Calculated properties

Crystal, System, Method, Remark, Nuclear quadrupole coupling constant C_Q of ¹⁷O [MHz]
"a-InGaZnO4 (low density, 5.53 g/cc)", "O atom (bonded to 2 Ga and 1 Zn; 3.41 Å from the defect) at an O vacancy holding one H (charge -1; as H on metal; the missing O was bonded to 1 In, 2 Ga and 1 Zn; nearest metals Ga at 1.8 Å, In at 2.5 Å, Ga at 2.5 Å, Zn at 2.7 Å and Zn at 2.9 Å)", HSE06 on r2SCAN geometries, "such values missed their lab check; a learned potential made the glass; it may ionize in a larger cell; metals trap two of the electrons, and in HSE06 such forms are almost never as stable as charge +1; includes a lasting rearrangement of the glass", 5.17